{"formula": "AlN", "sg": "F-43m", "xc": "HSE06+D3", "maximum phonon frequency at Γ with the non-analytical term correction [1/cm]": 939, "zone-centre longitudinal optic mode frequency [1/cm]": 939, "expt.": "zone-centre LO phonon 902 cm⁻¹ (zincblende)"}
{"formula": "MgO", "sg": "Fm-3m, No. 225", "xc": "B3LYP", "maximum phonon frequency at Γ with the non-analytical term correction [1/cm]": 715, "zone-centre longitudinal optic mode frequency [1/cm]": 715, "expt.": "zone-centre LO phonon 718 cm⁻¹ (NaCl type)"}
{"formula": "tetragonal BiOBr", "sg": "P4/nmm", "xc": "DFT-PBE", "remark": "it relaxed far from the starting structure", "maximum phonon frequency at Γ with the non-analytical term correction [1/cm]": 493}
{"formula": "Ag2WO4", "sg": "Pnn2, No. 34", "xc": "PBE+D3", "maximum phonon frequency at Γ with the non-analytical term correction [1/cm]": 862}